r2SCAN+rVV10 predicts that 2-atom Sn cluster on H-covered Si(100)-(2×1), each dimer atom bearing one H (most stable isomer lying flat on the surface) (remark: the flat form isn't level) has a shortest Sn-Sn distance within the cluster of 2.74 Å, a shortest distance to a surface H atom of 1.92 Å, a net Bader charge on the cluster of 0.40 e, a net Hirshfeld spin moment on the cluster of 0.0 μB and an adhesion energy against the free cluster frozen in this shape (positive if bound) of 1.29 eV.